beta-Ga$_2$O$_3$ (space group C2/m, monoclinic), Ti–Li complex (Ti$_\text{Ga}$–Li$_\text{Ga}$), charge 0, spin 1/2, on the Ga site with 4 O at a mean 1.84 Å and the Ga site with 6 O at a mean 2.00 Å, about C1 symmetry, nucleus: Ga with 4 O at 1.82 to 1.86 Å, 3.3 Å from the atom with the most spin
functional: PBEsol on HSE06 geometries
remark: the isotropic part lacks core polarization
isotropic hyperfine parameter a(⁶⁹Ga): -23.1 MHz
⁶⁹Ga anisotropic hyperfine parameter b (A∥ = a + 2b): 0.69 MHz

wurtzite GaN (space group P63mc), Mg on Ga's site next to Mn on Ga's site, charge +1, spin 1, about Cs symmetry, nucleus: Ga with 4 N at 1.93 to 2.02 Å, 3.2 Å from the atom with the most spin, mean of 2 alike
functional: DD-PBE0 on HSE06 geometries
remark: the isotropic part lacks core polarization
isotropic hyperfine parameter a(⁶⁹Ga): 25.1 MHz
⁶⁹Ga anisotropic hyperfine parameter b (A∥ = a + 2b): 2.24 MHz